Computed values

compound; space group; functional; remark; volume [Å³/atom]
Nb2W5; R-3m, rhombohedral; PBEsol; -; 16
NiPt3Rh3; Cmcm, orthorhombic; r²SCAN; doubtful; 14
Al2BaIn2Ir; Pmc21, orthorhombic; HISS; -; 23
BiBr3La2O6Sn3; Cm, monoclinic; MACE-MPA-0 (machine-learned potential); -; 21
CuK2O2; I4/mmm, tetragonal; SevenNet-0 (machine-learned potential); -; 20
AgAu3LaLi3; Cm, monoclinic; PBEsol; -; 18
CrMo2N4V; P3m1, trigonal; r2SCAN+rVV10; -; 9
Cu2SiS3; Imm2; HSE06; -; 18
Ag4In4Se5Te3; P1, triclinic; PET-OMat-S (machine-learned potential); -; 31
Au5In; R32, rhombohedral; r²SCAN; -; 18
Bi2CdCu2Sn; P-4m2, tetragonal; PBEsol; -; 23
TaFe3; Pm-3m; PBEsol; -; 12